{"formula": "Al4CuMo", "sg": "P4/mmm", "case": "Mo-site W, 1-in-4 replacement", "xc": "HSE", "substitution energy [eV]": 0.60}
{"formula": "BiLa6Se5", "sg": "C2/m", "case": "(010) surface plane, 13.0 Å thick", "xc": "HSE", "remark": "doubtful: it includes the strain energy of another functional's geometry", "surface energy [J/m²]": 0.84}
{"formula": "IrRhZnSn", "sg": "F-43m", "case": "(110) surface, 6.6 Å film", "xc": "HSE", "calculated band gap [eV]": 0.00}
{"formula": "AlScGe", "sg": "P4/nmm", "case": "(100) surface plane, 15.4 Å thick", "xc": "GGA-PBEsol", "density of states within about 0.2 eV of the Fermi level [states/eV per atom]": 0.586}
{"formula": "IrHfGe", "sg": "P63mc", "xc": "PET-OMat-S (machine-learned potential)", "volume [Å³ per atom]": 17.4}
{"formula": "RhTi2C", "sg": "R-3m", "case": "(11-20) surface plane, 4.4 Å thick", "xc": "GGA-PBEsol", "density of states within about 0.2 eV of the Fermi level [states/eV per atom]": 1.023}
{"formula": "Nb3ZrN4", "sg": "P-6m2", "case": "(11-20) surface plane, 4.5 Å thick", "xc": "r2SCAN+D3(BJ)-ATM+SOC", "density of states within about 0.2 eV of the Fermi level [states/eV per atom]": 0.677}
{"formula": "Ag2Pd", "sg": "I4/mmm", "xc": "EAM (force field)", "volume [Å³ per atom]": 16.2}